First-principles data

With LDA+SOC, we obtain for a two-dimensional crystal of ordered GeSe0.5Te0.5 (in-plane uniaxial ε = +1%, ⊥ shortest lattice translation) a VBM depth below vacuum of 4.49 eV.
Calculations on ordered Ge0.75Si0.25 (P3m1, #156) ((0001) in-plane biaxial strain of -2.25%) with DFT (PBEsol) yield a lattice parameter a of 3.876 Å, a c lattice constant of 13.12 Å, a density of 4.784 g/cm³, an average nearest-neighbor distance of 2.394 Å, a minimum first-shell distance around Ge of 2.399 Å and a d_max from Ge to its first coordination shell of 2.460 Å.
With rev-vdW-DF2, we obtain for As2 Pb1 S2 Te2 (R3m, #160) a ΔE_f of -0.03 eV/atom.
Calculations on LaTi2S4I (P4/mmm) (on the lattice of YTi2S4I) with DFT (PBEsol) yield a density of states within about 0.2 eV of the Fermi energy of 0.483 states/eV per atom.